Simulation summary

α-cristobalite SiO2(101) with 4.9 single silanols per nm², reaction O-SbI2* + H2O → O-SbI(OH)* + HI (co-reactant's ligand exchange; following O-H* + SbI3 → O-SbI2* + HI; the grafted Sb is bonded to one O of the surface), 1.63 nm² cell / transition-state theory on RPBE//r2SCAN+rVV10 (remark: r2SCAN+rVV10 missed its lab check on barriers; a lower path may exist) / log10 of the rate in s⁻¹ per unoccupied site for gas-phase reactant at 1 Torr crossing the barrier at 100 °C -7.0 / log10 of the rate in s⁻¹ per unoccupied site for gas-phase reactant at 1 Torr crossing the barrier at 200 °C -5.3 / log10 of the rate in s⁻¹ per unoccupied site for gas-phase reactant at 1 Torr crossing the barrier at 300 °C -4.2 / log10 of the rate in s⁻¹ per unoccupied site for gas-phase reactant at 1 Torr crossing the barrier at 400 °C -3.4 / log10 of the rate coefficient in s⁻¹ for crossing the barrier out of the adsorbed state at 100 °C -0.4 / log10 of the rate coefficient in s⁻¹ for crossing the barrier out of the adsorbed state at 200 °C 2.1